First-principles data

Task: estimate the HSEsol result for a neutral vacancy on the Ca sublattice in a sheet of Ca2PbBr6 (27-atom supercell).
Answer: computed max. energy gap near E_F 3.009 eV and computed HOMO-LUMO energy gap ΔE_HL 1.231 eV